First-principles data

KSnBiAs2 (space group No. 160)
functional: hybrid DFT (HSE06)
computed electronic band gap: 0.47 eV

tellurium tetrachloride (space group No. 92)
functional: DD-r²SCANH with spin-orbit coupling
computed electronic band gap: 3.26 eV

potassium hexahydridoplatinate (space group No. 225)
functional: hybrid DFT (HSE06)
computed electronic band gap: 4.93 eV

Pb2TeO5 (space group No. 15)
functional: hybrid DFT (HSE06)
computed electronic band gap: 3.37 eV